Formula & Symmetry & Case & Method & Remark & Result \\
\hline
Pt2Pd10AsP & I4/mmm & - & OFR2 & - & calculated energy band gap 0.00 eV \\
La2AlSi & Pmc21 & - & HSEsol & - & average DOS within approximately ±0.4 eV of the Fermi level 0.711 states/eV per atom \\
Ir3CuAl4 & P4/mmm & (110) surface, 4.2 Å film & r2SCAN meta-GGA & - & mean nearest-neighbour (NN) spacing 2.547 Å; film thickness measured between the outermost atomic centers 2.172 Å; shortest interatomic contact 2.507 Å \\
CaY2Pd & P4/mmm & - & DFT (PBEsol) & - & formation energy -0.36 eV/atom \\
CsHg2GaTe4 & I222 & - & DFT (PBEsol) & without LO-TO splitting & highest-frequency Γ mode without LO–TO splitting 204 1/cm \\
RbTlS (11-20) surface & P3m1 & 10.7 Å film & HSE06 hybrid DFT & - & mean nearest-neighbour (NN) spacing 2.889 Å; film thickness measured between the outermost atomic centers 9.210 Å; shortest interatomic contact 2.642 Å \\
WAlO4 & Cmmm & substitutional bromine on the tungsten site, 1 in 4 & r2SCAN meta-GGA & - & a-axis lattice constant 6.315 Å; length of lattice vector b 6.675 Å; lattice parameter c 3.011 Å; ⟨d_NN⟩ (dopant site, 6-fold coordination) 2.327 Å; relative change in volume per atom 6.863 % \\
RuAl2 & I4/mmm & - & DFT (PBEsol) & doubtful: it includes the strain energy of another functional's geometry & formation energy -0.64 eV/atom \\